Calculated properties

DD-PBE0 on HSE06 geometries predicts that an O–Si defect pair (O(i)–Si(C)) in 4H-SiC [P6_3mc] (4H polytype, charge +1, spin 1/2, on the quasi-cubic site of C, about C1 symmetry, nucleus: C with 4 Si at 1.89 to 1.91 Å, 2.88 Å from the atom with the most spin) (remark: this charge is never the stable one) has a carbon-13 contact hyperfine coupling of 81.2 MHz, a ¹³C anisotropic hyperfine parameter b (A∥ = a + 2b) of 13.9 MHz and a site spin magnetisation (Voronoi-cell integration) of 0.149 electrons.
HSE06 predicts that an O–Al defect pair (OC–AlC) in cubic diamond (C) (charge -2, spin 1/2, about C1 symmetry, nucleus: C with 4 C at 1.48 to 1.56 Å, 1.48 Å from the atom with the most spin) has a carbon-13 contact hyperfine coupling of -24.5 MHz, a ¹³C anisotropic hyperfine parameter b (A∥ = a + 2b) of 1.61 MHz, a site spin magnetisation (Voronoi-cell integration) of 0.003 electrons, an atomic s spin population ρ_s (PAW sphere) of -0.004 electrons and a N_p↑ − N_p↓ in the atom's PAW sphere of -0.016 electrons.
r2SCAN on HSE06 geometries gives a Ga–C defect pair (GaAl–CO) in sapphire (Al2O3) (charge +3, spin 1/2, about C1 symmetry, nucleus: C with 2 O at 1.40 to 1.42 Å, 1 Ga at 2.12 Å and 1 Al at 2.16 Å, part of the defect and with the most spin) (remark: in a test radical the isotropic part was over 25% off the all-electron value) a carbon-13 contact hyperfine coupling of 152 MHz and a ¹³C anisotropic hyperfine parameter b (A∥ = a + 2b) of 71.9 MHz.
PBEsol on HSE06 geometries gives C on N's site next to Si on N's site in beta-Si3N4 [P63/m] (charge +1, spin 1/2, on the N site with 3 Si at a mean 1.73 Å and the N site with 3 Si at a mean 1.73 Å, about C1 symmetry, nucleus: C with 4 Si at 1.86 to 1.88 Å, part of the defect, 1.88 Å from the atom with the most spin) (remark: this charge is never the stable one) a carbon-13 contact hyperfine coupling of -3.16 MHz, a ¹³C anisotropic hyperfine parameter b (A∥ = a + 2b) of 0.80 MHz and a site spin magnetisation (Voronoi-cell integration) of 0.004 electrons.
DD-PBE0 on HSE06 geometries gives an Y–C defect pair (YZr–CO) in ordered Hf0.5Zr0.5O2 [Pc] (polar orthorhombic phase, Hf and Zr in alternate (001) planes, charge 0, spin 1/2, on the O site with 2 Hf and 1 Zr at a mean 2.11 Å, about C1 symmetry, nucleus: C with 1 O at 1.42 Å, 2 Hf at 2.17 to 2.21 Å, 1 Y at 2.52 Å and 1 Zr at 2.73 Å, part of the defect and with the most spin) (remark: this charge is never the stable one) a carbon-13 contact hyperfine coupling of 42.6 MHz, a ¹³C anisotropic hyperfine parameter b (A∥ = a + 2b) of 59.4 MHz and a site spin magnetisation (Voronoi-cell integration) of 0.635 electrons.
r2SCAN on HSE06 geometries predicts that a Hf–C defect pair (HfAl–CN) in wurtzite AlN (charge +1, spin 1/2, about C3v symmetry, nucleus: C with 3 Al at 1.97 Å and 1 Hf at 2.09 Å, part of the defect and with the most spin) (remark: in a test radical the isotropic part was over 25% off the all-electron value) has a carbon-13 contact hyperfine coupling of 98.9 MHz and a ¹³C anisotropic hyperfine parameter b (A∥ = a + 2b) of 59.2 MHz.